{"formula": "rhombohedral BaTiO3", "case": "substitutional Mg impurity at the Ti site, 1 of 7 replaced", "xc": "DFT-r2SCAN", "net spin magnetization integrated over the cell [μ_B]": 2, "largest single-site spin moment (m_max) [μ_B]": 0.110}
{"formula": "HgFeC4N4S4", "sg": "I-4", "case": "Se substituting for S, 1 in 8", "xc": "DFT-HSE06", "remark": "doubtful: it relaxed to a cell whose proportions differ from the given one's by over 8%", "net spin magnetization integrated over the cell [μ_B]": 8, "largest single-site spin moment (m_max) [μ_B]": 3.471}
{"formula": "delafossite CuAlO2", "sg": "R-3m", "case": "substitutional Ta impurity at the Cu site, dopant: Ta, 25%", "xc": "r2SCAN+D3(BJ)-ATM", "net spin magnetization integrated over the cell [μ_B]": 1.968, "largest single-site spin moment (m_max) [μ_B]": 0.555}
{"formula": "triclinic CaGe2O5", "case": "substitutional Re impurity at the Ca site, 1 of 4 replaced", "xc": "DFT-r2SCAN", "net spin magnetization integrated over the cell [μ_B]": 3.074}
{"formula": "InGa6N7", "sg": "R3", "case": "substitutional C impurity at the N site (site 1 of 3), 1 of 14 replaced", "xc": "TASK", "net spin magnetization integrated over the cell [μ_B]": 1, "largest single-site spin moment (m_max) [μ_B]": 0.296}
{"formula": "Ga4Al2P5As", "sg": "P3m1", "case": "neutral Ga vacancy (site 2 of 4), 36-atom cell", "xc": "optPBE-vdW", "remark": "doubtful", "net spin magnetization integrated over the cell [μ_B]": 0.977}
{"formula": "Rb2LiLuCl6", "sg": "Fm-3m", "case": "O substituting for Cl, 1 in 24", "xc": "BEEF-vdW", "net spin magnetization integrated over the cell [μ_B]": 0.999, "largest single-site spin moment (m_max) [μ_B]": 0.694}
{"formula": "L12-ordered Fe3Pt", "case": "substitutional Si impurity at the Pt site, 1 of 8 replaced", "xc": "rMS-RPBEl", "remark": "doubtful", "net spin magnetization integrated over the cell [μ_B]": 67.29}
{"formula": "K2MgGeS4", "sg": "C2", "case": "substitutional In impurity at the Ge site, 1 of 4 replaced", "xc": "mTASK", "net spin magnetization integrated over the cell [μ_B]": 1, "largest single-site spin moment (m_max) [μ_B]": 0.124}
{"formula": "Mg2Ga2S5", "sg": "P-3m1", "case": "neutral Ga vacancy, 36-atom cell", "xc": "rVV10", "net spin magnetization integrated over the cell [μ_B]": 3, "largest single-site spin moment (m_max) [μ_B]": 1.266}
{"formula": "CsK4CuO2Se", "sg": "P4/mmm", "case": "substitutional N impurity at the O site, 1 of 8 replaced", "xc": "DFT (LDA)", "net spin magnetization integrated over the cell [μ_B]": 1, "largest single-site spin moment (m_max) [μ_B]": 0.633}
{"formula": "As2Se3", "sg": "C2/m", "case": "substitutional Ti impurity at the As site (6-fold site), dopant: Ti, 12.5%", "xc": "rVV10", "remark": "doubtful", "net spin magnetization integrated over the cell [μ_B]": 0.138, "largest single-site spin moment (m_max) [μ_B]": 0.123}
{"formula": "La3GaO6", "sg": "Cmc21", "case": "substitutional H impurity at the O site (site 1 of 4), 1 of 24 replaced", "xc": "DFT-PBEsol", "net spin magnetization integrated over the cell [μ_B]": 1, "largest single-site spin moment (m_max) [μ_B]": 0.070}
{"formula": "In8P5As3", "sg": "Cm", "case": "Fe substituting for In (site 5 of 6), 1 in 16", "xc": "DFT-PBEsol", "remark": "doubtful: the moment doesn't fit the electron count, so bands are partly filled on this k-mesh", "net spin magnetization integrated over the cell [μ_B]": 4.111, "largest single-site spin moment (m_max) [μ_B]": 2.964}
{"formula": "LaPS", "sg": "Pnma", "case": "substitutional Si impurity at the P site, dopant: Si, 12.5%", "xc": "DFT-PBEsol", "remark": "doubtful", "net spin magnetization integrated over the cell [μ_B]": 0.250, "largest single-site spin moment (m_max) [μ_B]": 0.044}
{"formula": "Cs2Sr2AsSb", "sg": "P4mm", "case": "neutral Cs vacancy (14-fold site), 24-atom cell", "xc": "TASK", "net spin magnetization integrated over the cell [μ_B]": 0.945, "largest single-site spin moment (m_max) [μ_B]": 0.065}
{"formula": "Cd5HgS2Te4", "sg": "P3m1", "case": "substitutional Bi impurity at the Te site (site 4 of 4), 1 of 12 replaced", "xc": "PBE0", "remark": "doubtful: a missing or small moment may come from starting with too little spin, or none", "net spin magnetization integrated over the cell [μ_B]": 0.000, "largest single-site spin moment (m_max) [μ_B]": 0.000}
{"formula": "andalusite (Al2SiO5)", "case": "substitutional As impurity at the Si site, 1 of 4 replaced", "xc": "DFT-r2SCAN", "net spin magnetization integrated over the cell [μ_B]": 1, "largest single-site spin moment (m_max) [μ_B]": 0.191}
{"formula": "Na2InBiI6", "sg": "R3", "case": "substitutional Hf impurity at the Bi site, 1 of 4 replaced", "xc": "DFT-r2SCAN", "net spin magnetization integrated over the cell [μ_B]": 1, "largest single-site spin moment (m_max) [μ_B]": 0.564}
{"formula": "Ge6SSe4Te", "sg": "P3m1", "case": "neutral Se-on-Ge antisite defect (site 6 of 6), 48-atom simulation cell", "xc": "DFT-PBEsol", "remark": "doubtful: the moment doesn't fit the electron count, so bands are partly filled on this k-mesh", "net spin magnetization integrated over the cell [μ_B]": 0.857, "largest single-site spin moment (m_max) [μ_B]": 0.180}
{"formula": "InGaAl4As6", "sg": "P3m1", "case": "neutral Al-on-As antisite defect (site 2 of 6), 48-atom simulation cell", "xc": "DFT-PBEsol", "remark": "doubtful", "net spin magnetization integrated over the cell [μ_B]": 0.108, "largest single-site spin moment (m_max) [μ_B]": 0.014}
{"formula": "Ni2Mo3O8", "sg": "P63mc", "case": "Nb substituting for Mo, 1 in 6", "xc": "mTASK", "remark": "doubtful: the cells may differ in a second way, such as a distortion that only some of them made, so their differences needn't come from the stated change", "net spin magnetization integrated over the cell [μ_B]": 9.002}
{"formula": "CaCr2Se4", "sg": "P2/m", "case": "Ti substituting for Cr (site 2 of 2), 1 in 8", "xc": "r2SCAN+rVV10", "net spin magnetization integrated over the cell [μ_B]": 22, "largest single-site spin moment (m_max) [μ_B]": 3.087}
{"formula": "BaInVF6", "sg": "P3m1", "case": "neutral native vanadium interstitial, 27-atom simulation cell", "xc": "DFT-PBEsol", "net spin magnetization integrated over the cell [μ_B]": 11, "largest single-site spin moment (m_max) [μ_B]": 2.135}
{"formula": "BaCaMnTe3", "sg": "Cmcm", "case": "neutral Mn-on-Te antisite (6-fold site), 36-atom cell", "xc": "DFT-PBEsol", "remark": "not the ground state", "net spin magnetization integrated over the cell [μ_B]": 33, "largest single-site spin moment (m_max) [μ_B]": 4.194}
{"formula": "Cu3PS4", "sg": "Pmn21", "case": "Te substituting for Cu (site 1 of 2), 1 in 12", "xc": "PBEsol+D3(BJ)", "net spin magnetization integrated over the cell [μ_B]": 1, "largest single-site spin moment (m_max) [μ_B]": 0.240}
{"formula": "Ba2TiSnO6", "sg": "Pmm2", "case": "substitutional P impurity at the O site (site 1 of 5), 1 of 24 replaced", "xc": "DFT-PBEsol", "net spin magnetization integrated over the cell [μ_B]": 1, "largest single-site spin moment (m_max) [μ_B]": 0.407}
{"formula": "SrNiTeO6", "sg": "P312", "case": "neutral vacant O site, 27-atom simulation cell", "xc": "DFT-PBEsol", "net spin magnetization integrated over the cell [μ_B]": 2, "largest single-site spin moment (m_max) [μ_B]": 0.708}
{"formula": "cubic Y2O3", "sg": "Ia-3", "case": "substitutional Ru impurity at the Y site (site 1 of 2), 1 of 16 replaced", "xc": "DFT-PBEsol", "net spin magnetization integrated over the cell [μ_B]": 1, "largest single-site spin moment (m_max) [μ_B]": 0.708}
{"formula": "delafossite AgAlO2", "sg": "R-3m", "case": "Ge substituting for Ag, 14.3% Ge", "xc": "DFT (LDA)", "remark": "doubtful", "net spin magnetization integrated over the cell [μ_B]": 0.098, "largest single-site spin moment (m_max) [μ_B]": 0.021}
{"formula": "KTeOF3", "sg": "P21", "case": "substitutional In impurity at the Te site, dopant: In, 25%", "xc": "DFT (LDA)", "net spin magnetization integrated over the cell [μ_B]": 1, "largest single-site spin moment (m_max) [μ_B]": 0.726}
{"formula": "NaCuZrS3", "sg": "Cmcm", "case": "substitutional Mn impurity at the Cu site, 1 of 6 replaced", "xc": "r2SCAN+rVV10", "net spin magnetization integrated over the cell [μ_B]": 4.003, "largest single-site spin moment (m_max) [μ_B]": 3.857}